Simulation summary

gaseous [GaI3]2, name: gallium triiodide dimer; binary-encounter-Bethe (BEB) theory on G0W0 levels//ωB97X-D3(BJ) (remark: not checked against measurements); 70 eV total electron ionisation (EI) cross-section 37.3 Å²; 100 eV total electron ionisation (EI) cross-section 34.3 Å²; 200 eV total electron ionisation (EI) cross-section 25.4 Å²; 500 eV total electron ionisation (EI) cross-section 14.4 Å²; 1000 eV total electron ionisation (EI) cross-section 8.72 Å²
gaseous Ta(allyl)Cl4, name: (allyl)tetrachlorotantalum; binary-encounter-Bethe (BEB) theory on G0W0 levels//ωB97X-D3(BJ) (remark: not checked against measurements); 70 eV total electron ionisation (EI) cross-section 26.3 Å²; 100 eV total electron ionisation (EI) cross-section 25.2 Å²; 200 eV total electron ionisation (EI) cross-section 19.5 Å²; 500 eV total electron ionisation (EI) cross-section 11.2 Å²; 1000 eV total electron ionisation (EI) cross-section 6.74 Å²
gaseous MoMeF, name: fluoro(methyl)molybdenum; binary-encounter-Bethe (BEB) theory on G0W0 levels//ωB97X-D3(BJ) (remark: not checked against measurements); 70 eV total electron ionisation (EI) cross-section 10.5 Å²; 100 eV total electron ionisation (EI) cross-section 10.3 Å²; 200 eV total electron ionisation (EI) cross-section 8.41 Å²; 500 eV total electron ionisation (EI) cross-section 5.07 Å²; 1000 eV total electron ionisation (EI) cross-section 3.11 Å²
gaseous GeH(NMe2), name: (dimethylamido)hydridogermanium; binary-encounter-Bethe (BEB) theory on G0W0 levels//ωB97X-D3(BJ) (remark: not checked against measurements); 70 eV total electron ionisation (EI) cross-section 12.8 Å²; 100 eV total electron ionisation (EI) cross-section 12.2 Å²; 200 eV total electron ionisation (EI) cross-section 9.36 Å²; 500 eV total electron ionisation (EI) cross-section 5.35 Å²; 1000 eV total electron ionisation (EI) cross-section 3.21 Å²
gaseous YCl2(NHtBu), name: (tert-butylamido)dichloroyttrium; binary-encounter-Bethe (BEB) theory on Hartree-Fock orbitals with an ωB97M-V threshold (remark: not checked against measurements); 70 eV total electron ionisation (EI) cross-section 22.7 Å²; 100 eV total electron ionisation (EI) cross-section 22.1 Å²; 200 eV total electron ionisation (EI) cross-section 17.5 Å²; 500 eV total electron ionisation (EI) cross-section 10.2 Å²; 1000 eV total electron ionisation (EI) cross-section 6.15 Å²
gaseous MeCpH, name: 1-methylcyclopentadiene; binary-encounter-Bethe (BEB) theory on G0W0 levels//ωB97X-D3(BJ) (remark: not checked against measurements); 70 eV total electron ionisation (EI) cross-section 15.5 Å²; 100 eV total electron ionisation (EI) cross-section 14.9 Å²; 200 eV total electron ionisation (EI) cross-section 11.7 Å²; 500 eV total electron ionisation (EI) cross-section 6.80 Å²; 1000 eV total electron ionisation (EI) cross-section 4.10 Å²
gaseous SeCl(SH), name: chloro(sulfanyl)selenium; binary-encounter-Bethe (BEB) theory on G0W0 levels//ωB97X-D3(BJ) (remark: not checked against measurements); 70 eV total electron ionisation (EI) cross-section 12.0 Å²; 100 eV total electron ionisation (EI) cross-section 11.2 Å²; 200 eV total electron ionisation (EI) cross-section 8.35 Å²; 500 eV total electron ionisation (EI) cross-section 4.65 Å²; 1000 eV total electron ionisation (EI) cross-section 2.76 Å²
gaseous As(NH2)(OtBu)2, name: aminobis(tert-butoxy)arsine; binary-encounter-Bethe (BEB) theory on Hartree-Fock orbitals with an ωB97M-V threshold (remark: not checked against measurements); 70 eV total electron ionisation (EI) cross-section 29.0 Å²; 100 eV total electron ionisation (EI) cross-section 28.7 Å²; 200 eV total electron ionisation (EI) cross-section 23.1 Å²; 500 eV total electron ionisation (EI) cross-section 13.7 Å²; 1000 eV total electron ionisation (EI) cross-section 8.35 Å²
gaseous SiH2Me, name: dihydrido(methyl)silicon; binary-encounter-Bethe (BEB) theory on G0W0 levels//ωB97X-D3(BJ) (remark: not checked against measurements); 70 eV total electron ionisation (EI) cross-section 7.73 Å²; 100 eV total electron ionisation (EI) cross-section 7.22 Å²; 200 eV total electron ionisation (EI) cross-section 5.40 Å²; 500 eV total electron ionisation (EI) cross-section 3.02 Å²; 1000 eV total electron ionisation (EI) cross-section 1.80 Å²
gaseous GeHMeCl, name: chlorohydrido(methyl)germanium; binary-encounter-Bethe (BEB) theory on G0W0 levels//ωB97X-D3(BJ) (remark: not checked against measurements); 70 eV total electron ionisation (EI) cross-section 10.8 Å²; 100 eV total electron ionisation (EI) cross-section 10.2 Å²; 200 eV total electron ionisation (EI) cross-section 7.68 Å²; 500 eV total electron ionisation (EI) cross-section 4.32 Å²; 1000 eV total electron ionisation (EI) cross-section 2.57 Å²
gaseous MnCp(CO)2(PF3), name: dicarbonyl(cyclopentadienyl)(trifluorophosphine)manganese; binary-encounter-Bethe (BEB) theory on G0W0 levels//ωB97X-D3(BJ) (remark: not checked against measurements); 70 eV total electron ionisation (EI) cross-section 26.5 Å²; 100 eV total electron ionisation (EI) cross-section 27.0 Å²; 200 eV total electron ionisation (EI) cross-section 23.1 Å²; 500 eV total electron ionisation (EI) cross-section 14.5 Å²; 1000 eV total electron ionisation (EI) cross-section 9.04 Å²
gaseous SnEtCl2, name: dichloro(ethyl)tin; binary-encounter-Bethe (BEB) theory on G0W0 levels//ωB97X-D3(BJ) (remark: not checked against measurements); 70 eV total electron ionisation (EI) cross-section 17.1 Å²; 100 eV total electron ionisation (EI) cross-section 16.2 Å²; 200 eV total electron ionisation (EI) cross-section 12.3 Å²; 500 eV total electron ionisation (EI) cross-section 6.95 Å²; 1000 eV total electron ionisation (EI) cross-section 4.15 Å²
gaseous SiH2(vinyl), name: dihydrido(vinyl)silicon; binary-encounter-Bethe (BEB) theory on G0W0 levels//ωB97X-D3(BJ) (remark: not checked against measurements); 70 eV total electron ionisation (EI) cross-section 9.69 Å²; 100 eV total electron ionisation (EI) cross-section 9.12 Å²; 200 eV total electron ionisation (EI) cross-section 6.89 Å²; 500 eV total electron ionisation (EI) cross-section 3.89 Å²; 1000 eV total electron ionisation (EI) cross-section 2.32 Å²
gaseous ZnCl(acac), name: (acetylacetonato)chlorozinc; binary-encounter-Bethe (BEB) theory on G0W0 levels//ωB97X-D3(BJ) (remark: not checked against measurements); 70 eV total electron ionisation (EI) cross-section 20.4 Å²; 100 eV total electron ionisation (EI) cross-section 20.4 Å²; 200 eV total electron ionisation (EI) cross-section 17.2 Å²; 500 eV total electron ionisation (EI) cross-section 10.7 Å²; 1000 eV total electron ionisation (EI) cross-section 6.72 Å²
gaseous Hf(OMe)4(OH2), name: aquatetramethoxohafnium; binary-encounter-Bethe (BEB) theory on G0W0 levels//ωB97X-D3(BJ) (remark: not checked against measurements); 70 eV total electron ionisation (EI) cross-section 26.7 Å²; 100 eV total electron ionisation (EI) cross-section 26.7 Å²; 200 eV total electron ionisation (EI) cross-section 21.9 Å²; 500 eV total electron ionisation (EI) cross-section 13.2 Å²; 1000 eV total electron ionisation (EI) cross-section 8.12 Å²
gaseous Ga(O2CH), name: (formato)gallium; binary-encounter-Bethe (BEB) theory on G0W0 levels//ωB97X-D3(BJ) (remark: not checked against measurements); 70 eV total electron ionisation (EI) cross-section 8.31 Å²; 100 eV total electron ionisation (EI) cross-section 8.40 Å²; 200 eV total electron ionisation (EI) cross-section 7.20 Å²; 500 eV total electron ionisation (EI) cross-section 4.63 Å²; 1000 eV total electron ionisation (EI) cross-section 2.95 Å²
gaseous RuOBr, name: bromooxoruthenium; binary-encounter-Bethe (BEB) theory on G0W0 levels//ωB97X-D3(BJ) (remark: not checked against measurements; a ground state's spin is unsure); 70 eV total electron ionisation (EI) cross-section 11.4 Å²; 100 eV total electron ionisation (EI) cross-section 11.1 Å²; 200 eV total electron ionisation (EI) cross-section 8.94 Å²; 500 eV total electron ionisation (EI) cross-section 5.33 Å²; 1000 eV total electron ionisation (EI) cross-section 3.25 Å²
gaseous AuCl(NH3), name: amminechlorogold; binary-encounter-Bethe (BEB) theory on G0W0 levels//ωB97X-D3(BJ) (remark: not checked against measurements); 70 eV total electron ionisation (EI) cross-section 14.4 Å²; 100 eV total electron ionisation (EI) cross-section 14.0 Å²; 200 eV total electron ionisation (EI) cross-section 11.1 Å²; 500 eV total electron ionisation (EI) cross-section 6.58 Å²; 1000 eV total electron ionisation (EI) cross-section 4.00 Å²
gaseous Ni(OH)(acac), name: (acetylacetonato)(hydroxo)nickel; binary-encounter-Bethe (BEB) theory on G0W0 levels//ωB97X-D3(BJ) (remark: not checked against measurements); 70 eV total electron ionisation (EI) cross-section 20.0 Å²; 100 eV total electron ionisation (EI) cross-section 20.4 Å²; 200 eV total electron ionisation (EI) cross-section 17.5 Å²; 500 eV total electron ionisation (EI) cross-section 11.1 Å²; 1000 eV total electron ionisation (EI) cross-section 6.99 Å²
gaseous Rh(CO)(PF3), name: carbonyl(trifluorophosphine)rhodium; binary-encounter-Bethe (BEB) theory on G0W0 levels//ωB97X-D3(BJ) (remark: not checked against measurements); 70 eV total electron ionisation (EI) cross-section 15.6 Å²; 100 eV total electron ionisation (EI) cross-section 15.9 Å²; 200 eV total electron ionisation (EI) cross-section 13.7 Å²; 500 eV total electron ionisation (EI) cross-section 8.61 Å²; 1000 eV total electron ionisation (EI) cross-section 5.38 Å²
gaseous SnI2, name: tin diiodide; binary-encounter-Bethe (BEB) theory on G0W0 levels//ωB97X-D3(BJ) (remark: not checked against measurements); 70 eV total electron ionisation (EI) cross-section 15.6 Å²; 100 eV total electron ionisation (EI) cross-section 14.0 Å²; 200 eV total electron ionisation (EI) cross-section 9.85 Å²; 500 eV total electron ionisation (EI) cross-section 5.28 Å²; 1000 eV total electron ionisation (EI) cross-section 3.08 Å²
gaseous SiMe2I2, name: diiododimethylsilane; binary-encounter-Bethe (BEB) theory on G0W0 levels//ωB97X-D3(BJ) (remark: not checked against measurements); 70 eV total electron ionisation (EI) cross-section 20.5 Å²; 100 eV total electron ionisation (EI) cross-section 19.0 Å²; 200 eV total electron ionisation (EI) cross-section 14.0 Å²; 500 eV total electron ionisation (EI) cross-section 7.76 Å²; 1000 eV total electron ionisation (EI) cross-section 4.60 Å²
gaseous Ru(OMe)3, name: trimethoxoruthenium; binary-encounter-Bethe (BEB) theory on G0W0 levels//ωB97X-D3(BJ) (remark: not checked against measurements); 70 eV total electron ionisation (EI) cross-section 21.3 Å²; 100 eV total electron ionisation (EI) cross-section 21.2 Å²; 200 eV total electron ionisation (EI) cross-section 17.4 Å²; 500 eV total electron ionisation (EI) cross-section 10.5 Å²; 1000 eV total electron ionisation (EI) cross-section 6.44 Å²
gaseous AlMe2(nBu), name: butyldimethylaluminium; binary-encounter-Bethe (BEB) theory on G0W0 levels//ωB97X-D3(BJ) (remark: not checked against measurements); 70 eV total electron ionisation (EI) cross-section 21.9 Å²; 100 eV total electron ionisation (EI) cross-section 21.0 Å²; 200 eV total electron ionisation (EI) cross-section 16.2 Å²; 500 eV total electron ionisation (EI) cross-section 9.28 Å²; 1000 eV total electron ionisation (EI) cross-section 5.57 Å²